Simulation summary

| crystal | symmetry | system | functional | result |
|---|---|---|---|---|
| Zn9Ga4Te11 | Cm | (110) surface | r2SCAN | γ_surf 0.3 J/m² |
| Zr2CO | R-3m | spin-orbit: if heavy | r2SCAN | r2SCAN resistivity of a square wire of width 8 nm at 300 K, including any spin-orbit correction 23.2 μΩ cm |
| Er1 Nb2 Ru4 Sc1(112) surface | P4/mmm, tetragonal | - | r2SCAN | γ_surf 2.2 J/m² |
| F5 Li4 Na1 | Cmc21, orthorhombic | - | r2SCAN, harmonic | maximum phonon energy ħω_max (r²SCAN) 663 1/cm; softest cell-doubling zone-boundary phonon in r2SCAN (imaginary frequencies given as negative) 42 1/cm; high-to-low edge ratio of the lowest-lying vibrational band gap at the r2SCAN level (1 if no gap opens) 1.09; volumetric heat capacity at 298 K in the harmonic approximation (r2SCAN) 3.06 MJ/(m³·K) |